Calculated properties

## sodium octahydrotriborate (NaB3H8) in Pmn21, No. 31
r2SCAN+rVV10 shifted to the HSE06 gap results
refractive index at long wavelengths: 1.67
electronic permittivity: 2.78
refractive index at 589 nm: 1.69
birefringence at long wavelengths: 0.074
birefringence at 589 nm: 0.080
Abbe number: 47